Computed values

wurtzite AlN with 8.33% Nd on the cation sublattice (cell and ions relaxed to zero stress, single Al$_{44}$Nd$_4$N$_{48}$ SQS cell) was studied in r²SCAN (remark: the same calculation in HSE06 missed its lab check; 4f levels left out), where its calculated energy band gap (counting any defect levels) equals 3.83 eV.
Within DD-PBE0 on r2SCAN+rVV10 geometries, perovskite SrTiO3 with 2 Y for Ti and 1 O vacancy in 4 formula units (lowest arrangement found, stress-free, space group Pm) (remark: not checked against measurements) is found to have a calculated energy band gap of 4.68 eV.
Within HSE06 on r2SCAN+rVV10 geometries, layered hexagonal (held flat) GaN with Ti on 12.5% of the cation sites and compensating vacancies on 4.17% of the cation sites (stress-free, one quasi-random Ga40Ti6N48 cell) (remark: this method missed its lab check) is found to have a calculated energy band gap (counting any defect levels) of 2.68 eV.
Within HSE06 on r2SCAN+rVV10 geometries, polar o-HfO$_2$ with 6.25% of the cations replaced by Si (ε$_{xx}$ = ε$_{yy}$ = +2% referred to the polar phase's (001) plane, this phase's own lowest-energy orientation, one SQS realization, Hf$_{30}$Si$_2$O$_{64}$) (remark: not checked against measurements) is found to have a calculated energy band gap (counting any defect levels) of 6.15 eV.